DFT results

HISS run on an O vacancy in amorphous In-Ga-Zn oxide (In:Ga:Zn = 1:3:6), 32 sampled sites that can trap electrons, Fermi level at the conduction band minimum (remark: a learned potential made the glass; not checked against measurements) finished: proportion of sites with a stable charge of 0 = 81 %, proportion of sites with a stable charge of +2 = 19 %
DD-PBE0 run on oxygen vacancy in 5:1:6 amorphous In-Ga-Zn oxide (In:Ga:Zn cation ratio), 27 sampled sites that can trap electrons, Fermi level at the conduction band minimum (remark: a learned potential made the glass; not checked against measurements) finished: proportion of sites with a stable charge of 0 = 70 %, proportion of sites with a stable charge of +2 = 30 %
HSE06 (relaxed in HSE06) run on oxygen vacancy in amorphous mixed Ga–Zn oxide, metal ratio Ga:Zn = 5:1, 32 sampled sites that can trap electrons, Fermi level at the conduction band minimum (remark: a learned potential made the glass; not checked against measurements) finished: proportion of sites with a stable charge of 0 = 97 %, proportion of sites with a stable charge of +2 = 3 %